Q: What does HSE06 give for a Ga vacancy near the interface of Al2O3 on GaN(0001) (3.4 Å into the GaN from interface 1, the Ga face, (0001), of GaN against Al2O3, at a site bonded to 4 N) (remark: one site in one model; the defect moves or rebonds away from this site; includes a wider rearrangement of the stack; not converged with the cell's size; this method missed its lab check)?
A: The transition level above valence band of amorphous Al2O3 (+3/+2) is 1.76 eV, the transition level below conduction band of amorphous Al2O3 (+3/+2) is 3.68 eV, the transition level above valence band of GaN (+2/-3) is 1.88 eV, the transition level below conduction band of GaN (+2/-3) is 1.33 eV, the transition level above valence band of amorphous Al2O3 (+2/-3) is 2.28 eV and the transition level below conduction band of amorphous Al2O3 (+2/-3) is 3.16 eV.

Task: estimate the HSE06 result for near-interface H interstitial in Al2O3/Si(001) (7.9 Å into the Si from interface 2, the lower (001) face of Si against Al2O3, bonded to 2 Si at charge +1, bonded to 1 Si at charge -1) (remark: one site in one model; a metastable level; this method missed its lab check).
Answer: transition level above valence band of amorphous Al2O3 (0/-1) 4.12 eV and transition level below conduction band of amorphous Al2O3 (0/-1) 1.32 eV

Task: estimate the TASK result for O vacancy in the vicinity of the a-SiO2/a-Al2O3 interface (at a depth of 1.2 Å in amorphous Al2O3 from interface 2, 2-fold coordinated by Al) (remark: one site in one model; a metastable level in HSE06; includes a wider rearrangement of the stack; not converged with the cell's size; a lower structure may be missing; the same calculation in HSE06 missed its lab check).
Answer: transition level above valence band of amorphous Al2O3 (+2/+1) 2.30 eV

Q: What does HSE06 give for O vacancy in the vicinity of the a-InGaZn4O7/a-Al2O3 interface (at a depth of 2.1 Å in amorphous Al2O3 from interface 2, 3-fold coordinated by Al) (remark: one site in one model; one charge is only metastable; a nearby site is lower; a lower state of another sort isn't counted; not converged with the cell's size; a lower structure may be missing; this method missed its lab check)?
A: The transition level above valence band of amorphous Al2O3 (+2/0) is 2.83 eV and the transition level below conduction band of amorphous Al2O3 (+2/0) is 2.61 eV.

Q: What does HSE06 give for an O vacancy near the interface of amorphous Al2O3 on amorphous In3GaZn2O8 (0.6 Å into the amorphous In3GaZn2O8 from interface 2, at a site bonded to 1 Al + 1 Ga + 1 In) (remark: one site in one model; one charge is only metastable; the glass itself may hold the carrier; not converged with the cell's size; a lower structure may be missing; this method missed its lab check)?
A: The transition level above valence band of amorphous Al2O3 (+2/0) is 3.14 eV and the transition level below conduction band of amorphous Al2O3 (+2/0) is 2.30 eV.

Q: What does HSE06 give for a Ga dangling bond (backed by two As and one O) near the interface of Al2O3 on cation-terminated In0.5Ga0.5As(001) (0.4 Å into the In0.5Ga0.5As from interface 1, the upper cation-terminated (001) face of In0.5Ga0.5As against Al2O3) (remark: one site in one model; one charge is only metastable; this method failed its lab check on Si and SiC)?
A: The transition level above valence band of amorphous Al2O3 (0/-1) is 3.31 eV and the transition level below conduction band of amorphous Al2O3 (0/-1) is 2.13 eV.

Task: estimate the HSE06 result for an O vacancy near the interface of amorphous Al2O3 on amorphous InGa3Zn2O8 (0.3 Å into the amorphous InGa3Zn2O8 from interface 1, at a site bonded to 1 Al + 1 Ga + 1 Zn) (remark: one site in one model; one charge is only metastable; the glass itself may hold the carrier; includes a wider rearrangement of the stack; not converged with the cell's size; a lower structure may be missing; this method missed its lab check).
Answer: transition level above valence band of amorphous Al2O3 (+2/0) 2.66 eV and transition level below conduction band of amorphous Al2O3 (+2/0) 2.78 eV